First-principles data

crystal  symmetry  method  shear modulus [GPa]  Young's modulus of elasticity [GPa]  Poisson's ratio  crystal density [g cm⁻³]  bulk modulus [GPa]  universal anisotropy index (5G_V/GR + KV/KR − 6)
ScCo2RhB  P4/mmm, #123  r²SCAN  90.4  231  0.28  7.45  173  0.71
YbAuZn  Pnma, #62  r²SCAN  20.5  56.4  0.38  11.8  75.6  0.87
Ti2PtCu  P2_1/m, #11  r²SCAN  60.8  162  0.33  9.93  161  0.55
C28H16Cu2F8N2O10  P-1  r2SCAN+rVV10  9.6  25.3  0.32  2.08  19.4  3.9